Simulation summary

HfNi₂P₂ (space group I4/mmm) / HSEsol / calculated bandgap energy 0.0 eV